## KMoPO5Cl [No. 129], (100)-oriented surface, t_film = 6.4 Å
PBEsol results
computed electronic band gap: 0.8 eV